Calculated properties

Crystal & System & Method & Remark & Net s spin on the atom (in its PAW sphere) [electrons] & Net p spin on the atom (in its PAW sphere) [electrons] & Net d spin on the atom (in its PAW sphere) [electrons] \\
\hline
amorphous ternary oxide containing indium and gallium in a mole ratio of 1 to 2 & In atom (neighbours O at 2.05, 2.11, 2.13, 2.13, 2.16 and 2.39 Å; nearest metal Ga at 3.10 Å; 4.7 Å from the defect) at an O vacancy holding one H (charge 0; as H on metal; the missing O was bonded to 2 In and 1 Ga; nearest metals Ga at 1.8 Å, In at 2.2 Å, In at 2.3 Å, Ga at 3.0 Å and Ga at 3.4 Å) & LAK on r2SCAN geometries & a learned potential made the glass; this form is never the stable one in HSE06 & 0.002 & 0.001 & 0.001 \\